Simulation summary

When the reaction N-H* + RuCp2 → N-Ru(C5H5)* + CpH (RuCp2 = bis(cyclopentadienyl)ruthenium) on (111) face of TiN with a complete NH adlayer in the bulk-continuation nitrogen sites (0.93 nm² periodic slab model) is calculated with RPBE//r2SCAN+rVV10 (remark: not checked against measurements), the reaction energy between isolated reactants and isolated products is 1.49 eV. We ran r2SCAN+rVV10 on the reaction Ru(EtCp)* + H2 → RuH(EtCp)* + H* (with that H on an atom that held the fragment) on amorphous SiO2 at 4.1 OH·nm⁻² bearing the O-Ru(EtCp)* species left when Ru(EtCp)(NC4H4) reacts with O-H* and loses its pyrrolyl ligand as pyrrole (1.45 nm² periodic slab model) (remark: not checked against measurements; one patch of a glass that a learned potential made; the precursor's own reaction is doubtful; the slab has a lower form) and found that its reaction energy before product desorption, relative to the separated reactants is 0.47 eV. We ran HSE06-D3(BJ)//r2SCAN+rVV10 on the reaction Ru(EtCp)* + H2 → RuH(EtCp)* + H* (with that H on an atom that held the fragment) on amorphous HfO2 with 6.7 OH per nm², carrying the product of O-H* + Ru(EtCp)(dmpd) → O-Ru(EtCp)* + Hdmpd (1.19 nm² cell) (remark: not checked against measurements; one patch of a glass that a learned potential made; the reference surface relaxed to a lower form) and found that its reaction energy from the separated reactants to the adsorbed products, with the surface annealed is 0.31 eV. When the reaction Ru(tmm)(CO)3 → Ru(tmm)(CO)2* + CO* (Ru(tmm)(CO)3 = tricarbonyl(trimethylenemethane)ruthenium) on Ru(0001), with a full layer of H in fcc hollows (1.01 nm² cell) is calculated with RPBE//r2SCAN+rVV10 (remark: not checked against measurements), the reaction energy before product desorption, relative to the separated reactants is 1.44 eV. We ran r2SCAN+rVV10 on the reaction MoO2Cl2 → MoO2Cl* + Cl* at a full inhibitor layer of butanethiol (bound by BuSH → C4H9S* + ½ H2; 6.1 per nm²), less one molecule per cell, on W (110), bare (1.48 nm² periodic slab model) (remark: not checked against measurements; the inhibitors move aside, over an unknown barrier; the reference layer relaxed to a lower form) and found that its reaction energy before product desorption, relative to the separated reactants is -4.06 eV. We ran r2SCAN+rVV10 on the reaction [C7H7N]H* + Ru(EtCp)2 → [C7H7N]Ru(EtCp)* + EtCpH (Ru(EtCp)2 = bis(ethylcyclopentadienyl)ruthenium) at a full inhibitor layer of p-toluidine (bound by toluidine → C7H8N* + ½ H2; 4.0 per nm²), less one molecule per cell, on Cu (111), bare (1.48 nm² periodic slab model) (remark: not checked against measurements; a spectator ligand has slipped on or left its metal) and found that its reaction energy before product desorption, relative to the separated reactants is 1.29 eV.